Calculated properties

1. CaAu$_7$ (space group Fm-3m), neutral Au monovacancy (next to 10 Au and 2 Ca), in the gold-rich limit, using a cell of 32 atoms: DFT-HSE06 (remark: doubtful: it includes the strain energy of another functional's geometry) formation energy 0.5 eV
2. La$_4$Cu$_4$O$_4$SSe$_3$ (space group P4mm), neutral Se monovacancy (site 2 of 2), 32-atom cell, chemical potentials of the pure elements: r2SCAN+D3(BJ) formation energy 3.1 eV
3. SnO$_2$ (space group Pnma), neutral interstitial H atom, in the oxygen-rich limit, using a cell of 48 atoms: MACE-MPA-0 (machine-learned potential) formation energy -1.0 eV
4. CdZn$_2$STe$_2$ (space group P3m1), neutral antisite Te on the S sublattice, 24-atom cell, chemical potentials of the pure elements: DFT-r2SCAN formation energy 0.8 eV
5. TiNb$_2$Mo$_3$ (space group Cmm2), neutral Nb monovacancy (next to 10 Nb and 4 Ti), 24-atom cell, chemical potentials of the pure elements: DFT-PBEsol formation energy 2.8 eV
6. Ta3Ni2 (space group I4/mmm), neutral Ta-on-Ni antisite, 25-atom cell, Ta-rich: DFT-HSE06 (remark: doubtful: it includes the strain energy of another functional's geometry) formation energy 1.6 eV
7. Hg$_4$S$_2$SeTe (space group I-42m), neutral S monovacancy, 32-atom cell, chemical potentials of the pure elements: DFT-r2SCAN (remark: doubtful: it includes the strain energy of another functional's geometry) formation energy 1.0 eV
8. Cd$_6$S$_2$SeTe$_3$ (space group P3m1), neutral S monovacancy (site 2 of 2), 36-atom cell, chemical potentials of the pure elements: PET-MAD-S 1.6 (machine-learned potential) formation energy 3.1 eV
9. ScGe$_3$ (space group Cmcm), neutral Ge monovacancy (site 2 of 3), in the germanium-rich limit, using a cell of 32 atoms: DFT (LDA) (remark: doubtful: it includes the strain energy of another functional's geometry) formation energy 1.6 eV
10. Hf$_3$Ti$_2$C$_2$N$_3$ (space group Imm2), neutral C monovacancy (next to 2 Hf and 4 Ti), 50-atom cell, chemical potentials of the pure elements: SevenNet-0 (machine-learned potential) formation energy 1.7 eV
11. HfZr$_3$S$_6$Se$_2$ (space group P1), neutral interstitial Li atom, 24-atom cell, chemical potentials of the pure elements: vdW-DF-C09 (remark: doubtful: it includes the strain energy of another functional's geometry) formation energy -1.9 eV
12. Ba4Ag2O (space group P21/m), neutral Ba vacancy (14-fold site), 28-atom cell, from the pure elements: DFT-PBEsol formation energy 1.8 eV
13. Ba$_2$SrAg$_6$ (space group P-31m), neutral Ag monovacancy, 27-atom cell, chemical potentials of the pure elements: DFT-PBEsol formation energy 0.6 eV
14. La$_5$Pd$_2$Au (space group I4/mcm), neutral antisite Au on the La sublattice (14-fold site), 32-atom cell, chemical potentials of the pure elements: r2SCAN+SOC (remark: doubtful: it includes the strain energy of another functional's geometry) formation energy -1.0 eV
15. Ta4SnC2As (space group P-6m2), neutral Ta interstitial, 32-atom cell, from the pure elements: DFT-PBEsol formation energy 5.6 eV
16. Ti$_5$FeN$_6$ (space group C2/m), neutral N monovacancy (site 2 of 2), 36-atom cell, chemical potentials of the pure elements: DFT-r2SCAN (remark: not the ground state) formation energy 2.7 eV
17. Ti$_2$RhSi$_2$ (space group P4/mbm), neutral antisite Si on the Rh sublattice, 30-atom cell, chemical potentials of the pure elements: MS-PBEl (remark: doubtful: it includes the strain energy of another functional's geometry) formation energy 2.9 eV
18. Sr$_4$N$_2$HBr (space group R-3m), neutral Sr monovacancy (3-fold site), 32-atom cell, chemical potentials of the pure elements: PET-OMat-S (machine-learned potential) formation energy 3.8 eV
19. Pt$_4$S$_3$Se$_5$, neutral Se monovacancy (site 3 of 5) in a sheet, 36-atom cell, chemical potentials of the pure elements: DFT-HSE06 formation energy 2.1 eV
20. LaPt4Ni (space group P-31m), neutral La vacancy (next to 6 Ni and 12 Pt), 36-atom cell, from the pure elements: DFT-PBEsol formation energy 6.1 eV
21. Ti$_9$ZnIn$_2$ (space group P4/mmm), neutral interstitial O atom, 24-atom cell, chemical potentials of the pure elements: DFT-HSE06 (remark: doubtful: it includes the strain energy of another functional's geometry) formation energy -5.9 eV
22. GaAl5As5Sb (space group P3m1), neutral Al-on-Ga antisite, 48-atom cell, from the pure elements: DFT-r2SCAN formation energy -0.3 eV
23. Hf$_5$ZrC$_3$N$_3$ (space group Amm2), neutral C monovacancy (next to 6 Hf), 24-atom cell, chemical potentials of the pure elements: DFT-HSE06 (remark: doubtful: it includes the strain energy of another functional's geometry) formation energy 2.0 eV
24. Sn$_3$Ge$_2$Se$_{10}$ (space group P-3m1), neutral antisite Ge on the Se sublattice (site 1 of 5), 45-atom cell, chemical potentials of the pure elements: rVV10 formation energy 0.9 eV